Computed values

Hf2Ti2CN3 [R-3m, rhombohedral] by PBE => enthalpy of formation -1.5 eV atom⁻¹
InCu3O2 [R-3m, rhombohedral] by PBE (remark: doubtful) => enthalpy of formation -0.5 eV atom⁻¹
Pb2SSe [R-3m] by PBEsol => enthalpy of formation -0.5 eV atom⁻¹
alpha-cristobalite GeO2 [P41212] by r2SCAN (remark: doubtful: it includes the strain energy of another functional's geometry) => enthalpy of formation -1.8 eV atom⁻¹; vs experiment: GeO2 (phase not stated): formation enthalpy -128.6 kcal/mol (298 K)
cuprite-type Ag2O [Pn-3m, cubic] by r2SCAN => enthalpy of formation -0.1 eV atom⁻¹; vs experiment: formation enthalpy -31.1 kJ/mol (298.15 K)
In4PSbAs2 [Pmm2] by PBEsol => enthalpy of formation -0.1 eV atom⁻¹
WMo2ReSe8 [Pmm2] by PBE (remark: doubtful: it includes the strain energy of another functional's geometry) => enthalpy of formation -0.5 eV atom⁻¹
Ti3N2 [R-3c, rhombohedral] by BLYP (remark: doubtful: it includes the strain energy of another functional's geometry) => enthalpy of formation -1.4 eV atom⁻¹